formula  space group  case  method  mean Fermi velocity [×10⁵ m/s]
LaCoGe3  I4mm  relaxed using the r2SCAN functional  r2SCAN  5.24